| Formula | Symmetry | Functional | Formation energy [eV atom⁻¹] |
|---|---|---|---|
| SiTc2 | Pnma, orthorhombic | r2SCAN meta-GGA | -0.27 |
| InSbSe2 | R-3m, rhombohedral | r²SCAN+rVV10 | -0.32 |
| Cu2BeSnTe4 | I-42m | r²SCAN+rVV10 | -0.22 |
| Nb3S4Se2 | C2/m, monoclinic | r²SCAN+rVV10 | -1.11 |